At the r²SCAN+rVV10, harmonic level, ternary skutterudite Ge3Ir2Se3 (#148) (element: Ge) shows a root-mean-square displacement of Ge along one axis at 298 K by r2SCAN with dispersion forces of 0.071 Å. At the r²SCAN+rVV10, harmonic level, GeIr2Se3 (#4) (element: Ge) shows a root-mean-square displacement of Ge along one axis at 298 K by r2SCAN with dispersion forces of 0.060 Å. According to r²SCAN+rVV10, harmonic, GeIr2Se2S (#7) has a root-mean-square displacement of Ge along one axis at 298 K by r2SCAN with dispersion forces of 0.058 Å.